{"formula": "B2 CoHf", "xc": "BEEF-vdW", "spin moment of Hf [μB]": 0.07, "spin moment of Co [μB]": 1.14}
{"formula": "C15 HfCo2", "sg": "Fd-3m", "xc": "PBE+D3", "spin moment of Hf [μB]": 0.09, "spin moment of Co [μB]": 0.58}